Calculated properties

We ran harmonic transition-state theory on RPBE//rev-vdW-DF2 on the reaction Ir(EtCp)(cod)* + O* → Ir(cyclo[C(CHCH3)CHCHCHCH])(cod)* + OH* on Ir(111) precovered with 5.0 O per nm² (1.61 nm² cell, cod: 1,5-cyclooctadiene) (remark: may be too fast, as any rise to the separated fragments isn't counted) and found that its log10 of the forward rate constant in s⁻¹ (200 °C, per site at unit coverages) is 0.9, its log10 of the forward rate constant in s⁻¹ (300 °C, per site at unit coverages) is 3.1 and its log10 of the forward rate constant in s⁻¹ (400 °C, per site at unit coverages) is 4.6.
We ran transition-state theory on rev-vdW-DF2//r²SCAN+rVV10 on the reaction MoOF4 → MoF4* + O* at a full inhibitor layer of acetic acid (bound by AcOH → C2H3O2* + ½ H2; 7.4 per nm²), less one molecule per cell, on bare W(110) (1.48 nm² cell, gas at 10 Pa) (remark: not checked against measurements; the inhibitors move aside, over an unknown barrier; the product can fall back, so it assumes a further step that takes 1 s; with estimated vibrations) and found that its log10 of the net rate per site in s⁻¹, ignoring competing reactions (250 °C) is -1.3, its log10 of the net rate per site in s⁻¹, ignoring competing reactions (400 °C) is -4.1 and its log10 of the net rate per site in s⁻¹, ignoring competing reactions (550 °C) is -5.9.
We ran hybrid DFT (HSE06) on Ge on Hf's site in HfSiO4 (I41/amd) (in its lowest form at each charge) (remark: not checked against measurements) and found that its transition level above the valence band top at a hydrostatic volume change of -1.5% (0/-2) is 4.150 eV, its transition level above the valence band top at a hydrostatic volume change of +1.5% (0/-2) is 3.710 eV, its transition level above the valence band top at -2% biaxial strain in the (001) plane (0/-2) is 4.467 eV, its transition level above the valence band top at +2% biaxial strain in the (001) plane (0/-2) is 3.437 eV, its transition level above the valence band top at -1% strain under uniaxial stress along [100] in the most favourable orientation (0/-2) is 4.061 eV and its transition level above the valence band top at +1% strain under uniaxial stress along [100] in the most favourable orientation (0/-2) is 3.814 eV.
When AlF₃ adsorbate on RuAl(100), Al-terminated is calculated with optB88-vdW//rev-vdW-DF2 (remark: the same calculation in rev-vdW-DF2 missed its lab check on binding energies), the harmonic free energy of adsorption at 10 Pa (200 °C) is -1.48 eV, the harmonic free energy of adsorption at 10 Pa (300 °C) is -1.21 eV and the harmonic free energy of adsorption at 10 Pa (400 °C) is -0.96 eV.
We ran scalar-relativistic MP2 on an isolated pair of neutral H and Mo atoms (lowest electronic state found, relative to the separate atoms) (remark: not checked against measurements; less sure, as one determinant describes the pair poorly) and found that its interaction energy (0.05 Å apart) is 8004.7 eV.
When a monolayer of SnSe isostructural with SnS (at -2% strain along the armchair axis with the other axis held, in a form with no polar shift, on the polar form's lattice) is calculated with DFT (PBEsol) (remark: not checked against measurements; it has no polar well), the energy relative to the polar form is 0.00 meV per 4-atom cell.
When an In atom (bonded to 4 O and 1 H; to 5 O without the defect; 1.91 Å from the defect) at an O vacancy holding one H (charge +1; as H on metal; the missing O was bonded to 1 In, 2 Ga and 1 Zn; nearest metals Zn at 2.0 Å, Ga at 2.2 Å, In at 2.3 Å, Zn at 3.3 Å and Ga at 3.4 Å) in amorphous InGaZnO₄ is calculated with LAK on r²SCAN geometries (remark: such values missed their lab check, which had only other elements; a learned potential made the glass; includes a lasting rearrangement of the glass), the quadrupole coupling C_Q of ¹¹⁵In is 131 MHz.
We ran r²SCAN + dilute-defect thermodynamics on Mo vacancy in Al8Mo3 (C2/m) (the 2a Mo site, cell with β = 101°) (remark: not checked against measurements) and found that its effective formation energy at low temperature (stoichiometric crystal) is 1.83 eV.